Simulation summary

* Y$_7$Al in Fm-3m: DFT-r2SCAN average QTAIM atomic volume of Y 27.4 Å³, average QTAIM atomic volume of Al 45.6 Å³
* Ca$_6$Ag$_5$Al in Immm: DFT-r2SCAN average QTAIM atomic volume of Ca 15.1 Å³, average QTAIM atomic volume of Ag 34.9 Å³, average QTAIM atomic volume of Al 36.5 Å³
* Eu$_2$CuS$_3$ in Pnma: DFT-r2SCAN average QTAIM atomic volume of Eu 18.4 Å³, average QTAIM atomic volume of Cu 12.9 Å³, average QTAIM atomic volume of S 25.6 Å³
* SmCoIn$_5$ in P4/mmm: DFT-r2SCAN average QTAIM atomic volume of Sm 19.7 Å³, average QTAIM atomic volume of Co 15.9 Å³, average QTAIM atomic volume of In 24.2 Å³
* ordered K$_{3.5}$Na$_{0.5}$ZnO$_3$ in P-1: DFT-r2SCAN average QTAIM atomic volume of K 20.2 Å³, average QTAIM atomic volume of Na 9.2 Å³, average QTAIM atomic volume of Zn 14.6 Å³, average QTAIM atomic volume of O 19.6 Å³
* KSrCdBr$_5$ in C2/c: r2SCAN+rVV10 average QTAIM atomic volume of K 23.9 Å³, average QTAIM atomic volume of Sr 19.6 Å³, average QTAIM atomic volume of Cd 21.4 Å³, average QTAIM atomic volume of Br 44.7 Å³
* Sr$_2$PdPt$_4$Si$_3$ in P-4m2: DFT-r2SCAN average QTAIM atomic volume of Sr 16.8 Å³, average QTAIM atomic volume of Pd 18.1 Å³, average QTAIM atomic volume of Pt 24.1 Å³, average QTAIM atomic volume of Si 13.2 Å³
* Mn$_2$Al$_3$ in I4/mmm: DFT-r2SCAN average QTAIM atomic volume of Mn 15.5 Å³, average QTAIM atomic volume of Al 13.3 Å³